| Compound | Space group | Case | Functional | Remark | Result |
|---|---|---|---|---|---|
| FeNaO3 | R-3, #148 | - | r²SCAN | - | density 3.857 g/cm³; mean distance to the nearest neighbour 1.916 Å; lattice constant a 4.947 Å; lattice constant c 15.46 Å; mean distance from the Na site to its 6 nearest neighbours 2.348 Å |
| Cs2SeO3 (caesium selenite) | P321, #150 | - | GGA-PBEsol | - | density 4.418 g/cm³; mean distance to the nearest neighbour 2.200 Å; lattice constant a 6.604 Å; lattice constant c 7.817 Å; mean distance from the Se site to its 3 nearest neighbours 1.714 Å |
| HfK2Li2S4 | C2/m, #12 | - | HSE | - | density 3.432 g/cm³; mean distance to the nearest neighbour 2.567 Å; lattice constant a 14.34 Å; lattice constant b 3.865 Å; lattice constant c 7.420 Å; β of the conventional cell 110.2 ° |
| ReAgF6 | R-3 | - | r²SCAN | - | density 5.730 g/cm³; mean distance to the nearest neighbour 1.972 Å |
| ordered Rb0.5Li0.5HBrCl | C2, #5 | C2 order with 44% unlike pairs | HSE | - | density 2.434 g/cm³; mean distance to the nearest neighbour 1.927 Å; lattice constant a 10.52 Å; lattice constant b 8.447 Å; lattice constant c 10.77 Å; β of the conventional cell 112.0 ° |
| AsCuEu | I41md, #109 | - | GGA-PBEsol | - | density 8.002 g/cm³; mean distance to the nearest neighbour 2.628 Å; lattice constant a 4.107 Å; lattice constant c 14.29 Å; mean distance from the Eu site to its 12 nearest neighbours 3.141 Å |
| Ba2S5SnSr2 | P1, #1 | P1 order with 56% unlike pairs | GGA-PBEsol | - | density 4.260 g/cm³; mean distance to the nearest neighbour 2.903 Å; lattice constant a 7.451 Å; lattice constant b 7.455 Å; lattice constant c 11.44 Å |
| V5Fe | Cmmm | - | r²SCAN | - | density 6.856 g/cm³; mean distance to the nearest neighbour 2.490 Å; lattice constant a 4.192 Å; lattice constant b 12.34 Å; lattice constant c 2.908 Å; mean distance from the V site to its 12 nearest neighbours 2.662 Å |
| AsAu5S4 | P-1, #2 | - | GGA-PBEsol | - | density 10.20 g/cm³; mean distance to the nearest neighbour 2.338 Å; lattice constant a 3.666 Å; lattice constant b 7.365 Å; lattice constant c 7.637 Å; mean distance from the As site to its 6 nearest neighbours 2.570 Å |
| Cd2Hg3Se5 | I-4m2 | - | r²SCAN | - | density 6.930 g/cm³; mean distance to the nearest neighbour 2.666 Å; lattice constant a 4.362 Å; lattice constant c 30.77 Å; mean distance from the Hg site to its 4 nearest neighbours 2.677 Å |
| HfTe4V2 | C2/m, #12 | - | GGA-PBEsol | not the ground state | density 7.758 g/cm³; mean distance to the nearest neighbour 2.750 Å; lattice constant a 13.94 Å; lattice constant b 3.989 Å; lattice constant c 7.032 Å; β of the conventional cell 120.0 ° |
| Ba2O6PbU | Fm-3m, #225 | - | HSE | - | density 7.559 g/cm³; mean distance to the nearest neighbour 2.316 Å; lattice constant a 8.950 Å; mean distance from the Pb site to its 6 nearest neighbours 2.417 Å |
| GeHf2Pt | P21/m, #11 | - | r²SCAN | - | density 13.72 g/cm³; mean distance to the nearest neighbour 2.666 Å; lattice constant a 5.406 Å; lattice constant b 3.846 Å; lattice constant c 7.713 Å; β of the conventional cell 109.4 ° |
| ordered IrNiGe0.5Si0.5 | P4mm, #99 | - | GGA-PBEsol | - | density 13.24 g/cm³; mean distance to the nearest neighbour 2.346 Å; lattice constant a 3.536 Å; lattice constant c 6.048 Å; mean distance from the Ir site to its 13 nearest neighbours 2.770 Å |
| AgAu | R-3m, #166 | - | GGA-PBEsol | - | density 15.07 g/cm³; mean distance to the nearest neighbour 2.868 Å; lattice constant a 2.881 Å; mean distance from the Ag site to its 12 nearest neighbours 2.874 Å |
| Ag2Cu3Rh | Amm2, #38 | - | r²SCAN | - | density 10.18 g/cm³; mean distance to the nearest neighbour 2.599 Å; lattice constant a 4.424 Å; lattice constant b 7.954 Å; lattice constant c 4.722 Å; mean distance from the Cu site to its 12 nearest neighbours 2.690 Å |
| CrHf3N4 | R-3m, #166 | - | GGA-PBEsol | - | density 12.64 g/cm³; mean distance to the nearest neighbour 2.179 Å; lattice constant a 3.148 Å; lattice constant c 29.56 Å; mean distance from the Hf site to its 6 nearest neighbours 2.227 Å |
| Mg2TiSiN4 | Pm | - | HSE | - | density 3.287 g/cm³; mean distance to the nearest neighbour 1.866 Å |
| Cs2NiTeO6 | P-3m1 | - | r²SCAN | - | density 4.971 g/cm³; mean distance to the nearest neighbour 2.171 Å; lattice constant a 6.449 Å; lattice constant c 5.083 Å; mean distance from the Ni site to its 6 nearest neighbours 1.908 Å |
| Ir4Ta3Ti | P4/mmm, #123 | - | r²SCAN | - | density 18.04 g/cm³; mean distance to the nearest neighbour 2.750 Å; lattice constant a 2.887 Å; lattice constant c 15.01 Å; mean distance from the Ti site to its 12 nearest neighbours 2.737 Å |
| Rb4CsH5 | R-3m | - | HSE | - | density 2.812 g/cm³; mean distance to the nearest neighbour 3.036 Å; lattice constant a 4.307 Å; lattice constant c 52.90 Å; mean distance from the Cs site to its 6 nearest neighbours 3.143 Å |
| Ag2P2Sn | P-3m1, #164 | - | r²SCAN | - | density 6.716 g/cm³; mean distance to the nearest neighbour 2.641 Å; lattice constant a 3.983 Å; lattice constant c 7.133 Å; mean distance from the Ag site to its 7 nearest neighbours 2.710 Å |
| Co3NbNi2 | P4/mmm, #123 | - | GGA-PBEsol | - | density 9.281 g/cm³; mean distance to the nearest neighbour 2.451 Å; lattice constant a 2.566 Å; lattice constant c 10.52 Å; mean distance from the Ni site to its 8 nearest neighbours 2.437 Å |
| C8H4F2O2 | C2/c | - | r2SCAN+D3(BJ) | - | density 1.530 g/cm³; mean distance to the nearest neighbour 1.212 Å; lattice constant a 18.33 Å; lattice constant b 3.562 Å; lattice constant c 13.51 Å; β of the conventional cell 123.2 ° |
| CoInV2 | Immm, #71 | - | r²SCAN | - | density 8.184 g/cm³; mean distance to the nearest neighbour 2.569 Å; lattice constant a 3.101 Å; lattice constant b 4.137 Å; lattice constant c 8.720 Å; mean distance from the In site to its 14 nearest neighbours 2.809 Å |
| GeIr | C2/m, #12 | - | GGA-PBEsol | - | density 13.84 g/cm³; mean distance to the nearest neighbour 2.499 Å; lattice constant a 12.38 Å; lattice constant b 3.810 Å; lattice constant c 5.440 Å; β of the conventional cell 97.95 ° |
| Al2B2Ru | P4/mbm, #127 | - | r²SCAN | - | density 5.688 g/cm³; mean distance to the nearest neighbour 2.065 Å; lattice constant a 5.710 Å; lattice constant c 3.164 Å; mean distance from the Ru site to its 4 nearest neighbours 2.337 Å |
| Al4Cu2Fe | I4/mmm, #139 | - | r²SCAN | - | density 5.039 g/cm³; mean distance to the nearest neighbour 2.443 Å; lattice constant a 4.049 Å; lattice constant c 11.69 Å; shortest distance from Cu to another atom 2.509 Å |
| Fe2TeSe6 | P42/mnm | - | r²SCAN | - | density 5.646 g/cm³; mean distance to the nearest neighbour 2.435 Å; lattice constant a 6.010 Å; lattice constant c 11.61 Å; mean distance from the Se site to its 3 nearest neighbours 2.562 Å |
| Ag4Mg5Tl | P4/mmm, #123 | - | GGA-PBEsol | - | density 6.661 g/cm³; mean distance to the nearest neighbour 2.876 Å; lattice constant a 3.278 Å; lattice constant c 17.57 Å; mean distance from the Tl site to its 14 nearest neighbours 3.317 Å |
| Fe7Mn3PdNi3 | P4mm | - | GGA-PBEsol | doubtful | density 9.089 g/cm³; mean distance to the nearest neighbour 2.464 Å; lattice constant a 2.488 Å; lattice constant c 24.75 Å; mean distance from the Mn site to its 12 nearest neighbours 2.465 Å |
| AuS4ScSn | Imma, #74 | - | HSE | - | density 5.289 g/cm³; mean distance to the nearest neighbour 2.505 Å; lattice constant a 7.542 Å; lattice constant b 7.599 Å; lattice constant c 10.71 Å; mean distance from the Au site to its 4 nearest neighbours 2.487 Å |